Computed values

[HSE06] tetragonal scandium iridium cobalt boride ScIrCoB2 in I-4m2: computed band-gap energy = 0.00 eV